Compound; Space group; Method; Result
YZnGa5; P4/mmm, tetragonal; DFT-PBEsol; formation energy per atom -0.3 eV atom⁻¹
Y3NiCu2Al3; P-62m; DFT-PBEsol; "lowest optical-branch frequency at the BZ center (negative for an imaginary mode) 113.4 cm-1; phonon-limited basal-plane resistivity at 300 K 73.51 μΩ·cm; ρph(300 K) along c 31.65 μΩ·cm; electron-phonon coupling constant λ 0.547; electronic mean free path ℓ at 300 K 3.273 nm"
SrCdO2; R-3m, rhombohedral; DFT-r2SCAN; bulk modulus B 116 GPa
Ir2Rh3Al5; P4/mmm, tetragonal; rSCAN; theoretical bandgap 0.0 eV